First-principles data

intermetallic Mg5In4Sn2 (Pbam, no. 55); r²SCAN; volume 24.0 Å³/atom
intermetallic PdAu5Zn6 (Cmmm, no. 65); r²SCAN; volume 15.3 Å³/atom